First-principles data

| compound | symmetry | system | theory | remark | result |
|---|---|---|---|---|---|
| ordered Sr$_{0.5}$Ca$_{0.5}$Ag | - | (110) slab, ca. 11 Å thick | HSE06 hybrid DFT | - | near-Fermi-level density of states (DOS, window half-width ≈ 0.2 eV) 0.579 states/eV per atom |
| NiBiTe | P3m1 | - | SG4 | - | near-Fermi-level density of states (DOS, window half-width ≈ 0.2 eV) 0.422 states/eV per atom; Fermi-surface average of v$_{F}$ 7.190 10⁵ m/s |
| V$_{4}$Mo$_{5}$ | C2/m | - | r2SCAN meta-GGA | - | near-Fermi-level density of states (DOS, window half-width ≈ 0.2 eV) 0.612 states/eV per atom |
| RhAg$_{2}$Zn$_{5}$ | I4/mmm | (100) surface, d$_{slab}$ = 5.9 Å | r2SCAN meta-GGA | doubtful | near-Fermi-level density of states (DOS, window half-width ≈ 0.2 eV) 0.338 states/eV per atom |
| FeCo$_{2}$Ni$_{2}$ | R3m | - | GGA-PBEsol | - | near-Fermi-level density of states (DOS, window half-width ≈ 0.2 eV) 1.178 states/eV per atom; spin polarization near the Fermi level -61.75 %; isotropic shear modulus μ (Hill approximation) 84.73 GPa; polycrystalline Young's modulus (Hill) 223.8 GPa; C11 353.9 GPa; C12 161.9 GPa |
| Rh4Co | I4/m | (110) surface, 8.3 Å film | EV93 | - | near-Fermi-level density of states (DOS, window half-width ≈ 0.2 eV) 1.811 states/eV per atom; spin polarization near the Fermi level -10.59 %; maximum local spin moment 2.016 μB |
| Co$_{2}$PtNi$_{8}$ | C2/m | (100) surface, d$_{slab}$ = 12.3 Å | HISS | doubtful: the cells may be in different spin or electronic states, so their differences needn't come from the stated change | near-Fermi-level density of states (DOS, window half-width ≈ 0.2 eV) 0.165 states/eV per atom; spin polarization near the Fermi level 27.33 %; maximum local spin moment 2.299 μB |
| Hf$_{3}$Ru$_{2}$Ni | P4/mmm | (110) surface, d$_{slab}$ = 6.8 Å | GGA-PBEsol | - | near-Fermi-level density of states (DOS, window half-width ≈ 0.2 eV) 0.734 states/eV per atom |
| Ti3C | Immm | (100) surface, 9.1 Å film | HISS | - | near-Fermi-level density of states (DOS, window half-width ≈ 0.2 eV) 0.291 states/eV per atom |
| Ta5Rh4Pt | P4/mmm | - | vdW-DF3-opt1 | - | near-Fermi-level density of states (DOS, window half-width ≈ 0.2 eV) 0.726 states/eV per atom |
| Sn5Se5S | C2/m | (100) surface, 12.2 Å film | r2SCAN-L | - | near-Fermi-level density of states (DOS, window half-width ≈ 0.2 eV) 0.548 states/eV per atom |
| TiNiCu2 | P21/m | (010) surface, 5.6 Å film | r2SCAN+rVV10 | - | near-Fermi-level density of states (DOS, window half-width ≈ 0.2 eV) 0.785 states/eV per atom |
| Ta$_{2}$AuAl | P4mm | - | HSEsol | - | near-Fermi-level density of states (DOS, window half-width ≈ 0.2 eV) 0.382 states/eV per atom; Fermi-surface average of v$_{F}$ 5.237 10⁵ m/s |
| YRu$_{4}$Sn$_{6}$ | I$\bar{4}$2m | (001) surface, d$_{slab}$ = 14.7 Å | HSE06 hybrid DFT | - | near-Fermi-level density of states (DOS, window half-width ≈ 0.2 eV) 0.305 states/eV per atom |
| MoCo$_{2}$ | - | (001) slab, approximately 8 Å in thickness, {0001}-oriented in the parent hexagonal frame, ruthenium in place of the outermost cobalt | HISS | - | near-Fermi-level density of states (DOS, window half-width ≈ 0.2 eV) 0.546 states/eV per atom |
| Sc$_{8}$Hf$_{2}$Zr | P$\bar{1}$ | (100) surface, d$_{slab}$ = 15.8 Å | r2SCAN meta-GGA | - | near-Fermi-level density of states (DOS, window half-width ≈ 0.2 eV) 1.560 states/eV per atom |
| CrPdAs | Pnma | (010) surface, d$_{slab}$ = 3.8 Å | r2SCAN meta-GGA | - | near-Fermi-level density of states (DOS, window half-width ≈ 0.2 eV) 0.549 states/eV per atom; spin polarization near the Fermi level 19.98 %; maximum local spin moment 3.674 μB |
| TaNi5 | C2/m | (110) surface, 12.8 Å film | GGA-PBEsol | - | near-Fermi-level density of states (DOS, window half-width ≈ 0.2 eV) 0.892 states/eV per atom |
| Y$_{2}$CoZn | P4/mmm | (110) surface, d$_{slab}$ = 7.2 Å | r2SCAN meta-GGA | doubtful | near-Fermi-level density of states (DOS, window half-width ≈ 0.2 eV) 0.885 states/eV per atom |
| V$_{4}$Cr$_{3}$ | Cm | (010) surface, d$_{slab}$ = 7.2 Å | MS-PBEl | - | near-Fermi-level density of states (DOS, window half-width ≈ 0.2 eV) 1.143 states/eV per atom |
| RhNi$_{4}$Cu$_{4}$ | I4/mmm | (001) surface, d$_{slab}$ = 5.3 Å | r2SCAN meta-GGA | - | near-Fermi-level density of states (DOS, window half-width ≈ 0.2 eV) 0.893 states/eV per atom; spin polarization near the Fermi level -65.78 %; maximum local spin moment 0.813 μB |
| Sr$_{2}$NiCu | P6$_{3}$/mmc | (10$\bar{1}$0) surface, d$_{slab}$ = 3.6 Å | HSE06 hybrid DFT | - | near-Fermi-level density of states (DOS, window half-width ≈ 0.2 eV) 0.513 states/eV per atom |
| AuSb$_{2}$S$_{2}$ | P2$_{1}$/m | 2D sheet, 2 monolayers | HSE06 hybrid DFT | doubtful: the k-mesh, or the interpolation on it, may be too coarse | near-Fermi-level density of states (DOS, window half-width ≈ 0.2 eV) 0.157 states/eV per atom |
| PrCuSb$_{2}$ | P4/nmm | (100) surface, d$_{slab}$ = 4.3 Å | PBEsol+SOC | - | near-Fermi-level density of states (DOS, window half-width ≈ 0.2 eV) 1.972 states/eV per atom; maximum local spin moment 2.108 μB; maximum absolute local orbital moment 1.516 μB |